1. Mg-La-Al compound MgLa3Al2 in P4/mmm: PET-MAD-S 1.6 (machine-learned potential) single-crystal elastic constant C11 41.80 GPa, single-crystal elastic constant C12 44.73 GPa, single-crystal elastic constant C13 38.34 GPa, single-crystal elastic constant C33 45.13 GPa, single-crystal elastic constant C44 32.09 GPa
2. Zr2Ni2GaSb in I-42d, (110) surface, 4.2 Å film: HSE06 theoretical smallest direct gap 0.345 eV
3. Hf-Rh-Cu compound Hf4RhCu in P4/mmm, V_Cu^0, 24 atoms per supercell, pure elements as reference: mBEEF (remark: doubtful: it includes the strain energy of another functional's geometry) E_f 1.50 eV
4. NbPtSi in Pnma, (001) surface, 11.0 Å film: LDA (remark: doubtful: it includes the strain energy of another functional's geometry) E_surf 2.71 J m-2
5. Fe-Co compound Fe4Co in Fmmm, (010)-oriented surface, 5.9 Å thick film: optB88-vdW (remark: doubtful: it includes the strain energy of another functional's geometry) E_surf 2.81 J m-2
6. Ba-Ag compound Ba2Ag in P-3m1, (10-10)-oriented surface, 4.1 Å thick film: HSE06 theoretical bandgap 0.00 eV
7. AlB2-type YB2 in P6/mmm, Ir_Y, sublattice concentration 1/8: PBEsol mean density of states in a window of roughly ±0.4 eV centred on EF 0.225 states/eV per atom
8. hexagonal Ti5Si3, Al_Si, sublattice concentration 1/18: PBEsol mean density of states in a window of roughly ±0.4 eV centred on EF 0.699 states/eV per atom
9. Sr-Li-In compound Sr3LiIn2 in P2/m: HSE06 mean density of states in a window of roughly ±0.4 eV centred on EF 0.623 states/eV per atom
10. Ge8S3SeTe4 in Cm, Sb substituting for Ge (site 6 of 8), 4.17% Sb: optPBE-vdW theoretical largest energy gap near the Fermi level 0.317 eV, theoretical energy gap between occupied and unoccupied states 0.000 eV
11. Mg8SiGe3 in Pm-3m, V_Ge^0, supercell of 24 atoms: mBJ (remark: doubtful: the moment doesn't fit the electron count, so bands are partly filled on this k-mesh) total spin moment ms of the cell 0.815 Bohr magnetons, largest local magnetic moment (spin contribution) 0.014 Bohr magnetons
12. magnesium lead selenide MgPbSe2 in R3m, (11-20)-oriented surface, 8.0 Å thick film: r²SCAN theoretical bandgap 2.05 eV
13. Sc3RhNi2Si3 in Amm2: PET-OMat-S (machine-learned potential) incompressibility 136 GPa
14. InGaBAs3 in Imm2: HSE06 theoretical largest energy gap near the Fermi level 0.709 eV, theoretical energy gap between occupied and unoccupied states 0.709 eV
15. FePd8 in I4/mmm, (110) surface, 11.6 Å film: PBEsol work function 5.08 eV
16. rubidium lithium vanadium sulfide Rb2LiVS4 in Fddd, Ti_V, sublattice concentration 1/4: MACE-MPA-0+D3(BJ) (machine-learned potential) substitution energy E_sub -0.39 eV